First-principles data

gas-phase reaction CHICO → CHCO + I
functional: optB88-vdW//PBE0-D3(BJ)
ΔH_rxn at 298 K: 220.3 kJ/mol

transfer of a single chlorine atom from adsorbed Al(N(CH3)2)Cl2 to the aluminum-terminated Al3Ti(110) surface leaving adsorbed Al(N(CH3)2)Cl
functional: RPBE//rev-vdW-DF2
remark: this method puts whole depositions too far uphill
reaction energy with each species adsorbed separately: 0.11 eV

SiF2 adsorbed on the NiSi (010) facet terminated by nickel and silicon (b axis shortest, c axis longest)
functional: detailed balance with unit sticking on RPBE//rev-vdW-DF2
remark: the same calculation in rev-vdW-DF2 missed its lab check on binding energies; some starts fell apart, so it may be short-lived
log10(k_d/s⁻¹) for desorption at 200 °C: -0.8
log10(k_d/s⁻¹) for desorption at 300 °C: 2.3
log10(k_d/s⁻¹) for desorption at 400 °C: 4.4

oxygen vacancy in an O-excess (5.6 nm⁻²) stack of monoclinic HfO2(010) between Mo(110) electrodes, in m-HfO2, 4.5 Å from the outermost atomic plane of the electrode at interface 1, coordinated by 3 Hf, 9.4×10¹³ cm⁻²
functional: LAK
remark: one site in one model
stable charge state for E_F at the electrode Fermi level: 2 e
defect-induced gain in Bader electrons of the electrode: 0.98

AuAl2 [Fm-3m], 0.2 at.% excess Au
functional: PBEsol + dilute-defect thermodynamics
remark: the same calculation in r2SCAN missed its lab check on diffusion in compounds; a lower path may exist
total effective activation energy for diffusion by vacancy pairs (divacancies) at 300 °C, formation plus migration: 4.75 eV

wurtzite AlN [P63mc], C on N's site next to a vacancy of N, in its lowest form at each charge
functional: r2SCAN meta-GGA
remark: not checked against measurements
relaxation volume in charge state 0: 2.8 Å³
formation energy sensitivity to equibiaxial tensile strain in the (001) plane for the defect with charge 0, ∂E_form/∂ε: -89 meV/%
rate of change of the formation energy with uniaxial-stress tensile strain along [100], q = 0, lowest value over orientations: -36 meV/%
maximum ∂E_form/∂ε over orientations, uniaxial tension along [100] with lateral relaxation, charge state 0: -23 meV/%

splitting of SiCl3OH* into SiCl3* and OH* on the tetragonal MoSi2(112) surface with silicon as the outermost layer
functional: harmonic transition-state theory on RPBE//rev-vdW-DF2
remark: the reactant is unbound in this method, so this means little
log10 of the forward rate coefficient in s⁻¹ at 200 °C: 0.5
log10 of the forward rate coefficient in s⁻¹ at 300 °C: 2.4
log10 of the forward rate coefficient in s⁻¹ at 400 °C: 3.8

relaxed Si0.5Ge0.5(001) capped with SiO2, O atom (bonded to 2 Si at 1.63 to 1.67 Å with an angle of 117°; 3.1 Å from the defect's centre; 0.4 Å into the amorphous SiO2 from the interface) at a Ge dangling bond (backed by two Si and one Ge) (charge +1; 1.7 Å into the Si0.5Ge0.5 from the interface) in a stack
functional: r2SCAN ΔSCF on HSE06 geometries
remark: atoms' shifts narrowly missed their lab check; one small model of the interface; the alloy is an ordered stand-in; a final state kept from drawing electrons into an empty level
ΔE_B(O 1s) relative to the same atom in the defect-free system: 0.45 eV

Hf(NEtMe)4 adsorbed on Si(111), with one CH3 on each top Si atom, adsorbed as the whole molecule, 0.65 per square nanometre
functional: RPBE-D3//r2SCAN+rVV10
remark: not checked against measurements
E_ads (negative for stable adsorption): -0.63 eV

Rh2BaP2 [I4/mmm], relaxed using the r2SCAN functional
functional: r2SCAN + Boltzmann transport with a constant mean free path
remark: this method missed its lab check
apparent carrier concentration from the magnitude of the mean Hall coefficient at 295 K: 5.16 ×10²² cm⁻³
Hall mobility μ_H at 295 K per nanometer of mean free path: 0.887 cm2/V·s

a-In–Ga–Zn–O with cation ratio In:Ga:Zn = 2:2:1, Ga atom (bonded to 4 O; 2.58 Å from the defect) at interstitial H (charge -1; as a hydroxyl; nearest metals Ga at 2.6 Å, In at 2.6 Å, Ga at 2.6 Å, In at 2.7 Å and Ga at 3.1 Å)
functional: r2SCAN meta-GGA
remark: not checked against measurements; a learned potential made the glass; it may ionize in a larger cell; metals trap two of the electrons, and in HSE06 such forms are almost never as stable as charge +1; without the cell's charged background, about 0.2 eV higher per unit of positive charge; with the core hole its sign may differ
initial-state gallium 1s core-electron binding energy minus its mean value in the film without defects: 0.86 eV
defect-induced initial-state shift in the Ga 1s binding energy of the same atom: 0.62 eV

unsupported (101) nanosheet comprising 8 cationic layers of orthorhombic Pca21-ZrO2, polar axis: c, surface substitution: one O by 2 F, substitutions per face: 2, cell area: 37 Å²
functional: one-shot HSE06 on r2SCAN+rVV10 orbitals and geometries
remark: this method missed its lab check; it may have no barrier to the lower form; only metastable; the k-mesh can miss a band edge
ionization energy (IE) from the bulk VBM at the face with positive polarization charge: 8.54 eV
bulk-referenced ionization potential of the negatively polarized surface: 11.00 eV

an isolated pair of neutral Rb and Tc atoms, lowest electronic state found, spin-unrestricted
functional: scalar-relativistic r2SCAN
remark: spin-contaminated, so the true ground state's may differ
number of spin-up minus spin-down electrons with the atoms 0.3 Å apart: 0.00
number of spin-up minus spin-down electrons with the atoms 1.6 Å apart: 0.00
number of spin-up minus spin-down electrons with the atoms 1.8 Å apart: 0.00

gas-phase reaction of Ir(CH2CHCH2)(CO)2 with SiH2Cl2 giving the oxidative-addition product Ir(CH2CHCH2)(SiH2Cl)Cl(CO)2
functional: ωB97X-D3(BJ)
Ir Hirshfeld charge (first reactant): 0.00 e
length of the reacting Si–Cl bond in the second reactant: 2.04 Å
Mayer bond index for the Si-Cl bond that reacts in the second reactant: 1.18
silicon partial charge in reactant 2 (Hirshfeld scheme): 0.35 e

a C dangling bond (backed by three Si) near the interface of SiO2 on the polar faces of 4H-SiC (model 2), 0.8 Å into the 4H-SiC from interface 2, the C face, (000-1), of 4H-SiC against SiO2, total charge 0, reaction: C• + H2 → C-H + H
functional: r2SCAN meta-GGA
remark: one path at one site in one model; only H's modes are counted; the same calculation in HSE06 missed its lab check
vibrational zero-point term in the forward activation barrier for ¹H: -0.088 eV
ZPE correction to E_a,fwd with D in place of H: -0.062 eV
ΔZPE of the reverse barrier with hydrogen: -0.069 eV
ΔZPE of the reverse barrier with deuterium: -0.049 eV
zero-point energy contribution to ΔE of reaction, with hydrogen: -0.018 eV
zero-point vibrational energy (ZPVE) correction to the energy of reaction, deuterium case: -0.013 eV

PH3* on Rh(111)
functional: rev-vdW-DF2
remark: this method missed its lab check
adsorption energy (negative values indicate binding): -1.72 eV